BEEF-vdW on rescaled rev-vdW-DF2 geometries run on Si-terminated NbSi2(10-12) with one Nb atom 4.1 Å below the surface replaced by S, S does not stay on-site when relaxed (remark: the same calculation in rev-vdW-DF2 missed its lab check on pure metals) finished: formation energy of substitutional S on the Nb site relative to H2S(g) − H2(g) and Nb(s) = 4.25 eV
transition-state theory with Eckart tunneling on ωB97M-V//ωB97X-D3(BJ) run on gas-phase reaction Si(CH3)3(N(CH3)2) + SiF(OSiH3)3 → SiF(CH3)3 + Si(OSiH3)3(N(CH3)2), second reactant: a molecular model of a fluoride; surface modeled: silica (remark: not checked against measurements) finished: log10 k at 100 °C (high-pressure limit, k in cm³ molecule⁻¹ s⁻¹) = -28.4, log10 k at 200 °C (high-pressure limit, k in cm³ molecule⁻¹ s⁻¹) = -26.2, log10 k at 300 °C (high-pressure limit, k in cm³ molecule⁻¹ s⁻¹) = -24.7, log10 k at 400 °C (high-pressure limit, k in cm³ molecule⁻¹ s⁻¹) = -23.6